Computed values

monolayer WSe2 on Y(0001)
functional: r2SCAN+rVV10
rigid work of separation: 1.92 J/m^2
monolayer–substrate separation: 2.42 Å
work function Φ of the contact: 3.34 eV
change in vacuum level upon adsorption of the 2D material: 1.08 eV

P42/mnm MgF2(110) on R-3m CdCl2(0001)
functional: r2SCAN+rVV10
ideal work of separation: 0.213 J/m^2
shortest interfacial contact distance: 2.92 Å
interfacial dipole shift: 0.0788 eV

cubic AgBr(100)/cubic BaSnO$_3$(100), coincidence cell 2
functional: r2SCAN+rVV10
ideal work of separation: 0.909 J/m^2
shortest interfacial contact distance: 2.63 Å
interfacial dipole shift: 1.19 eV

interface between Ti(0001) and ThO$_2$(111)
functional: r2SCAN+rVV10
equilibrium interfacial distance d$_0$: 1.24 Å

orthorhombic CsPbBr$_3$(010) with a cubic MgAl$_2$O$_4$(100) overlayer
functional: r2SCAN+rVV10 with HSE06 band edges
valence band discontinuity ΔE$_v$ (positive if higher in MgAl$_2$O$_4$): -3.86 eV
conduction band discontinuity ΔE$_c$ (positive if higher in MgAl$_2$O$_4$): 1.75 eV

hexagonal titanium tantalum vanadium boride TiTaVB$_6$ (P-6m2, #187)
functional: r²SCAN
net spin moment: 0.00 μ_B/atom

bcc W(110)/hexagonal La$_{10}$Si$_8$O$_3$(10-10)
functional: r2SCAN+rVV10
ideal work of separation: 3.07 J/m^2
shortest interfacial contact distance: 2.51 Å
work function of W minus that of La$_{10}$Si$_8$O$_3$: 2.08 eV

Fm-3m Ag(100) on P21/c ZrO2(110)
functional: r2SCAN+rVV10 with HSE06 band edges
remark: this method failed a lab check: a barrier's change between two metals on one substrate
n-type Schottky barrier: 1.82 eV
p-type Schottky barrier: 3.38 eV

Pna21 ZnGeN2(100) on P21/c HfO2(10-1)
functional: r2SCAN+rVV10 with HSE06 band edges
valence band discontinuity ΔE$_v$ (positive if higher in ZnGeN$_2$): 0.839 eV
conduction band discontinuity ΔE$_c$ (positive if higher in ZnGeN$_2$): -1.56 eV

Pnnm NiSb2(010) on R-3m B(01-12)
functional: r2SCAN+rVV10
remark: this method failed a lab check: work of separation
ideal work of separation: 2.48 J/m^2

hexagonal Ti(10-11)/cubic CsCl(110)
functional: r2SCAN+rVV10
shortest interfacial contact distance: 2.60 Å
interfacial dipole shift: 2.89 eV

Y–GaP(100) interface
functional: r2SCAN with HSE06 band edges
remark: this method failed a lab check: a barrier's change between two contacts on one III–V crystal; this method failed a lab check: a barrier's change between two nitrides or other such compounds on Si or Ge
n-type Schottky barrier: 0.790 eV
p-type Schottky barrier: 1.44 eV

orthorhombic BaCO$_3$(101)/tetragonal AgTcO$_4$(001)
functional: r2SCAN+rVV10
ideal work of separation: 0.591 J/m^2
shortest interfacial contact distance: 2.23 Å
interfacial dipole shift: -1.54 eV

triclinic In$_4$Sn$_3$O$_{12}$(01-1) with a hexagonal K$_3$Bi(10-11) overlayer
functional: r2SCAN+rVV10 with HSE06 band edges
valence band discontinuity ΔE$_v$ (positive if higher in K$_3$Bi): 3.07 eV
conduction band discontinuity ΔE$_c$ (positive if higher in K$_3$Bi): 0.460 eV

tetragonal ZrH$_2$(112)/hexagonal AlN(11-20)
functional: r2SCAN+rVV10
shortest interfacial contact distance: 1.81 Å
interfacial dipole shift: -0.320 eV

tetragonal lanthanum platinum aluminum oxide LaPtAlO (P4/nmm, #129)
functional: GGA-PBEsol
volume: 18.8 Å3/atom

cubic hafnium indium oxide Hf$_3$InO (Pm-3m, #221)
functional: r²SCAN
net spin moment: 0.00 μ_B/atom

cubic Ar(111)/cubic CaTe(100)
functional: r2SCAN+rVV10
ideal work of separation: 0.110 J/m^2
shortest interfacial contact distance: 4.14 Å
interfacial dipole shift: -0.0880 eV

Pm-3m KMgF3(100) on I4/mcm KN3(112)
functional: r2SCAN+rVV10 with HSE06 band edges
valence band discontinuity ΔE$_v$ (positive if higher in KMgF$_3$): -2.88 eV
conduction band discontinuity ΔE$_c$ (positive if higher in KMgF$_3$): 1.39 eV

Hf$_3$Si$_2$–ZnS(001) interface
functional: r2SCAN with HSE06 band edges
remark: this method failed a lab check: a barrier's change between two contacts on one III–V crystal; this method failed a lab check: a barrier's change between two nitrides or other such compounds on Si or Ge
n-type Schottky barrier: 0.828 eV
p-type Schottky barrier: 2.53 eV

In$_{0.25}$Ga$_{0.75}$As$_{0.75}$Sb$_{0.25}$/Al$_{0.375}$Ga$_{0.625}$As$_{0.5}$Sb$_{0.5}$ heterojunction on a (001) InP substrate
functional: HSE06+SOC
conduction band discontinuity ΔE$_c$ (positive if higher in Al$_{0.375}$Ga$_{0.625}$As$_{0.5}$Sb$_{0.5}$): 0.590 eV
valence band discontinuity ΔE$_v$ (positive if higher in In$_{0.25}$Ga$_{0.75}$As$_{0.75}$Sb$_{0.25}$): 0.0788 eV
computed bandgap of In$_{0.25}$Ga$_{0.75}$As$_{0.75}$Sb$_{0.25}$: 0.534 eV
computed bandgap of Al$_{0.375}$Ga$_{0.625}$As$_{0.5}$Sb$_{0.5}$: 1.20 eV

rhombohedral palladium aluminum oxide PdAlO$_2$ (R-3m, #166)
functional: r²SCAN
computed band gap: 0.00 eV

cubic intermetallic Er$_2$RuIr (Fm-3m, #225)
functional: r²SCAN
volume: 18.9 Å3/atom

fcc Al(100)/trigonal SrMg$_2$Sb$_2$(10-11)
functional: r2SCAN+rVV10
remark: this method failed a lab check: work of separation
ideal work of separation: 0.692 J/m^2